Simulation summary

Formula, Space group, System, measured, Method, Remark, Result
orthorhombic CuC2N3, Cmcm, biaxially strained by -1% in the (001) plane, -, vdW-DF3-opt1, doubtful: it relaxed to a cell whose proportions differ from the given one's by over 8%, E(ε) − E(0) 0.707 meV atom⁻¹; mean in-plane stress (negative in compression) -0.367 GPa
tetragonal Ga2S2Te, I4_1md, +3% strain applied along the [100] axis, -, WC, -, atomic volume 25.9 A^3/atom
GaAl2P2Sb, I-4m2, at 4 GPa, -, PBEsol, -, atomic volume 21.8 A^3/atom
tetragonal Pt8IrMo, P4/m, -, -, WC, -, DOS within ~0.4 eV of EF 0.988 states/eV per atom
orthorhombic HgLi2SiSe2Te2, Fmm2, +2.4% shear deformation between [010] and [100], -, LMBJ, -, calculated minimum vertical band gap 1.218 eV
frankdicksonite (BaF2), -, initially C2/m, formation enthalpy = -287.9 kcal/mol (298 K), RPA@r2SCAN, -, E_f -4.13 eV/atom
orthorhombic PbSnCo, Ima2, -, -, WC, -, DOS within ~0.4 eV of EF 0.751 states/eV per atom
tetragonal NiFeTiSi2, I-4m2, -, -, r2SCAN, -, lowest zone-centre optic mode frequency (negative when imaginary) 162.3 cm^-1
monoclinic Sn2HfGeO8, P2/m, -, -, HSE06+BSE, -, refractive index at 589 nm including excitonic effects 2.051
orthorhombic GaAlIn2Ba4O10, Imm2, -, -, PBEsol, -, one-third of the trace of the high-frequency dielectric tensor 4.256; directionally averaged long-wavelength refractive index 2.063
LaRh2Zn3, P6/mmm, +2% uniaxial strain along [1-100], -, r2SCAN, without LO-TO splitting, ω_max(Γ) 241 cm^-1
tetragonal LaBaO2Cl, P4mm, -, -, HSE06, -, calculated electronic band gap 4.61 eV
monoclinic Bi2RbTlS4, C2, -, -, PBEsol, -, "speed of sound (shear waves, polycrystal) 1.189 km s⁻¹; Debye temperature from elastic constants 127.9 K"
orthorhombic Ir5Ta3, Amm2, -, -, PET-MAD-S 1.6 (machine-learned potential), -, lowest zone-centre optic mode frequency (negative when imaginary) 72.28 cm^-1
tetragonal AlKTe2, I-42d, -, -, LDA, -, conduction-band effective mass 0.22 m_e
tetragonal AgRbSe, P4/nmm, using the RbNaSe cell parameters, -, CAM-B3LYP, -, calculated electronic band gap 3.86 eV